MoP (space group P-6m2), free-standing 1.12 nm thick (10-10) film, 8 atomic layers, unlike faces with the top one P-terminated, with 9.7 Cl atoms/nm² adsorbed in an ordered layer on the top face by PBEsol on rescaled r2SCAN geometries (remark: this method missed its lab check on elements' work functions) -> average work function of the top and bottom surfaces 4.65 eV
amorphous ternary oxide containing indium and zinc in a mole ratio of 1 to 5, O atom (of a hydroxyl; neighbours Zn at 2.04 Å (which has 5 O), In at 2.14 Å (5 O), Zn at 2.14 Å (4 O); H at 1.017 Å; 1.02 Å from the defect) at interstitial H (charge -1; as a hydroxyl; nearest metals Zn at 2.3 Å, Zn at 2.3 Å, In at 2.5 Å, Zn at 2.6 Å and Zn at 2.6 Å) by HSE06 ΔSCF on r2SCAN geometries (remark: a learned potential made the glass; it may ionize in a larger cell; metals trap two of the electrons, and in HSE06 such forms are almost never as stable as charge +1; includes a lasting rearrangement of the glass; without the cell's charged background, about 0.2 eV higher per unit of positive charge) -> O 1s XPS binding energy shift vs. the mean over O atoms in the defect-free film 1.21 eV
P42/nmc-phase Hf0.5Zr0.5O2 whose cation sites are 6.25% Ca and whose O sites are 3.12% vacant, the vacancies compensating the dopant, +2% biaxial strain relative to the polar phase's (001) plane, lowest-energy orientation for this phase, one Hf15Zr15Ca2O62 SQS cell by r2SCAN+rVV10 (remark: the tetragonal cell is distorted, and is tetragonal only on average) -> average dynamical charge of Ca, Born (transverse) 2.53 e, average dynamical charge of Hf, Born (transverse) 5.18 e, average dynamical charge of Zr, Born (transverse) 5.28 e, average dynamical charge of O, Born (transverse) -2.61 e
clean Si(001)-2×1, reaction PH3(g) → PH2* + H* (dissociative adsorption; PH2 goes to the Si atom and H to the Ga atom) at the two atoms of one dimer (bare Si and bare Ga), 2.36 nm² cell by r2SCAN+rVV10 (remark: the adsorbed state is at another site) -> zero-point vibrational contribution to the activation energy out of the adsorbed precursor state -0.14 eV, change in the pre-reaction adsorption energy on including ZPE 0.09 eV
polar dissociation of an isolated TiCl2I molecule to TiClI⁺ and Cl⁻ by electron impact by ωB97M-V//ωB97X-D3(BJ) (remark: not checked against measurements) -> 0 K thermochemical threshold energy 8.79 eV
gas-phase dissociative electron attachment e⁻ + AlMe2(nPr) → AlMe(nPr) + CH3⁻ by PBE0-D3(BJ)//ωB97X-D3(BJ) (remark: not checked against measurements) -> 0 K thermochemical threshold energy 3.46 eV
wurtzite gallium mononitride (space group P6_3mc), nearest-neighbor N_i–B_Ga pair, charge +1, spin 1, about Cs symmetry, nucleus: Ga with 4 N at 1.90 to 1.96 Å, 2.74 Å from the atom with the most spin, mean of 2 alike by PBEsol on HSE06 geometries -> ⁶⁹Ga nuclear quadrupole coupling eQV_zz/h 42.0 MHz, atomic spin population (Voronoi partitioning) 0.039 electrons
the aqueous cleavage of the Si-Si bond of SiH(OH)-SiH2 in the ring SiH(OH)(SiH2)4 (a cluster model of amorphous silicon) by HF2⁻, 3 further explicit waters, etchant at 1 mol/L, associative path by ωB97M-V/SMD//B3LYP-D4 (remark: this method missed its lab check) -> electronic part (gas phase) of the Gibbs activation barrier at 25 °C -112.4 kJ mol⁻¹, continuum solvation component of the Gibbs free energy barrier at 25 °C 97.8 kJ mol⁻¹, ZPE correction to the activation free energy at 25 °C 7.8 kJ mol⁻¹, thermal enthalpy contribution to the Gibbs free energy of activation at 25 °C 0.0 kJ mol⁻¹, −TΔ‡S (25 °C) 54.6 kJ mol⁻¹
initially bare m-ZrO2(-111) after adsorption of 1.5 HBr/nm², 1.33 nm^2 surface supercell by r2SCAN+rVV10 (remark: from a provisional projection) -> pre-modification mean ICOHP of the back bonds to Zr that survive, at surface O that becomes bonded to 1 added H -6.47 eV, ⟨ICOHP⟩ of intact O–Zr backbonds, after modification, surface O with 1 added H -3.95 eV
interstitial Ni inside the layer of free-standing monolayer InSe by dielectric-dependent range-separated hybrid r2SCAN (remark: such values missed their lab check) -> (0/+) thermodynamic transition level above the valence band edge 1.64 eV, (0/+) thermodynamic transition level below the conduction band edge 1.53 eV, defect level ε(+1/0) with respect to the vacuum level -5.30 eV
a-InGaZnO (In:Ga:Zn = 1:1:2), O atom (bonded to 1 Ga and 3 Zn; 2.73 Å from the defect) at an O vacancy holding one H (charge -1; as H on metal; the missing O was bonded to 1 In and 2 Zn; nearest metals Zn at 1.6 Å, Zn at 1.9 Å, In at 2.0 Å, Zn at 3.0 Å and Zn at 3.1 Å) by DFT-r2SCAN (remark: such values missed their lab check; a learned potential made the glass; it may ionize in a larger cell; metals trap two of the electrons, and in HSE06 such forms are almost never as stable as charge +1) -> ¹⁷O NMR quadrupolar coupling parameter C_Q 2.90 MHz, EFG asymmetry parameter η 0.52
one Ti atom on free-standing pristine monolayer InSe, where it lands, in a periodic sheet of 64 atoms by r2SCAN+rVV10 (remark: the spin state depends on the k-mesh) -> energy of the highest occupied state referenced to the atom-side vacuum level -3.98 eV, lowest unoccupied eigenvalue aligned to the electrostatic vacuum potential on the atom's side -3.91 eV
a-InGaZnO (In:Ga:Zn = 4:1:1), Zn atom (neighbours O at 1.90, 1.97 and 2.01 Å; H at 1.65 Å; nearest metal Ga at 2.89 Å; 1.65 Å from the defect) at interstitial H (charge -1; as H on metal; nearest metals Zn at 1.7 Å, Ga at 1.7 Å, Zn at 2.3 Å, Zn at 2.7 Å and Ga at 3.1 Å) by r2SCAN ΔSCF (remark: not checked against measurements; a learned potential made the glass; usually not the lowest form at this charge; without the cell's charged background, about 0.2 eV higher per unit of positive charge) -> Zn 2p XPS binding energy shift vs. the mean over Zn atoms in the defect-free film 0.09 eV
Zr-substituted anatase TiO2 (5 Zr on Ti sites per 8 formula units), single SQS, zero stress, space group P2, ideal anatase axes with a ≤ b, single domain at 0 K and constant strain by r2SCAN+rVV10 with PBEsol's Born charges and ε∞ (remark: this method missed its lab check) -> lowest principal static k-value 18.4, middle eigenvalue of the static dielectric tensor 26.7, static relative permittivity εr (maximum principal value) 28.0
gaseous (tert-butylimido)tris(dimethylamido)tantalum (Ta(NtBu)(NMe2)3), N atom (bonded to 2 C and Ta; one of 3 alike), isolated, in vacuum by r2SCAN+rVV10 -> bonded N–C distance 1.45 Å, bonded N–Ta distance 2.00 Å
aqueous oxidation of the Si-Si bond of SiH(SiH3)2-SiH3 (a cluster model of silicon) by H2O2 with H3O⁺, 3 extra explicit H2O, preassociated etchant at 1 mol/L, concerted oxidation by PBE0-D3(BJ)/SMD//B3LYP-D4 (remark: this method missed its lab check) -> G(reactant complex) − G(separated reactants) at 25 °C 18.9 kJ mol⁻¹, Gibbs energy of the transition state relative to the separated reactants (2 Si-O bonds form, Si-Si breaks, O-O breaks and 2 H transfers, 25 °C) 125.0 kJ/mol, Gibbs free energy of the product complex relative to the separated reactants at 25 °C -447.1 kJ mol⁻¹
Mg_In + H near the interface of amorphous HfO2 on amorphous In2O3, in the amorphous In2O3, 3.0 Å away from interface 1 by DFT-r2SCAN (remark: one site in one model; its depth differs with its charge; this method missed its lab check) -> O–H bond length in charge state +2 0.979 Å, harmonic O-H stretch frequency at charge +2 3480 1/cm, O-H stretch wavenumber with anharmonic correction, charge +2 3234 1/cm, harmonic O-D stretch wavenumber at charge state +2 2533 1/cm, anharmonic O-deuterium stretching vibrational frequency in the +2 charge state 2404 1/cm
zinc blende gallium monoarsenide (space group F-43m), O_i defect, net charge -2 per defect, number density 1 x 10^20/cm^3, scattering by free charge carriers excluded by PBEsol (partly with r2SCAN force constants) + T-matrix and Boltzmann transport (remark: the same calculation in r2SCAN missed its lab check on dopants that give free carriers; the defect's scattering is probably a little low) -> average defect scattering rate of 0.5 THz phonons from the force-constant difference alone 0.077 ns⁻¹, average defect scattering rate of 1 THz phonons from the force-constant difference alone 1.5 ns⁻¹, average defect scattering rate of 1.5 THz phonons from the force-constant difference alone 17 ns⁻¹, average defect scattering rate of 2 THz phonons from the force-constant difference alone 84 ns⁻¹, average defect scattering rate of 3 THz phonons from the force-constant difference alone 56 ns⁻¹, average defect scattering rate of 4 THz phonons from the force-constant difference alone 54 ns⁻¹
gaseous Hf(NH2)2, name: diamidohafnium by ωB97X-D3(BJ) -> Hirshfeld atomic charge of Hf 0.36 e, Hirshfeld charge per amido ligand -0.18 e
a-Si3N4 with 4.3 NH2/nm² and 4.3 NH/nm², etch step (*N)3SiF + HF(g) + NH3(g) → (*N)2SiF2 + *NH + NH3(g) (HF breaking the Si-N back bond, with NH3 as the proton's relay), fourfold-coordinated Si, initially 1.60 Å from F and 1.73/1.76/1.78 Å from its N neighbors, 1.73 Å bond dissociates, 1.16 nm² simulation cell by rev-vdW-DF2//r2SCAN+rVV10 (remark: not checked against measurements; one patch of a glass that a learned potential made; one site of one small amorphous model; the surface is metastable, as it has a lower form) -> coadsorption energy E_coads of both reactant molecules (negative = bound) -1.50 eV, ΔEr for the most favorable site identified (isolated reactants → isolated products) -1.84 eV
LuNi2Si2 (space group I4/mmm), (001) top surface, current in that plane and perpendicular to [100], single crystal with fully diffuse surfaces by r2SCAN + a Boltzmann size-effect model (remark: not checked against measurements; its bulk resistivity comes from a calculation that missed its lab check) -> film resistivity ρ at t = 5 nm, T = 295 K 32.3 μΩ cm, film resistivity ρ at t = 10 nm, T = 295 K 26.8 μΩ cm, film resistivity ρ at t = 20 nm, T = 295 K 23.7 μΩ cm
the gas-phase dissociation Ga(SiMe3)Cl2 → Ga(SiMe3)Cl + Cl by r2SCAN-D4//ωB97X-D3(BJ) (remark: not checked against measurements) -> 0 K bond dissociation energy 4.30 eV
a-In-Ga-O (In:Ga = 3:1) containing an Cl_i defect, at a site where it rests at charge -1 as a chloride ion, with Cl bonded to In at 2.58 Å, In at 2.63 Å, In at 2.69 Å, In at 2.95 Å, Fermi level at the conduction band minimum, against ½Cl2 by DFT-r2SCAN (remark: a learned potential made the glass; not checked against measurements; one site in one model; includes a lasting rearrangement of the glass) -> energy of formation for charge state -1 -0.14 eV
NiAl (space group Pm-3m), slip by 1/2[1-11] on (110) by LDA on r2SCAN geometries (remark: not checked against measurements) -> γ_usf, relaxed parallel as well as perpendicular to the slip plane 782 mJ/m²